First-principles data

formula & system & functional & remark & result \\
\hline
COOH* → CO* + OH* on Si-terminated CoSi$_2$(111) & - & RPBE//rev-vdW-DF2 & not checked against measurements & surface reaction energy ΔE, each adsorbate in its own cell -0.90 eV \\
otherwise unpassivated GaAs(110) surface & reaction CH3* + H* → CH4(g) (recombinative desorption) at two bonded surface atoms (Ga-CH3 and As-H), 1.35 nm² cell & rev-vdW-DF2//r²SCAN+rVV10 & not checked against measurements & energy change of reaction, final state = separated products -0.29 eV; energy change of reaction up to the adsorbed products -0.43 eV; energy cost of desorbing the gaseous product from the surface 0.14 eV \\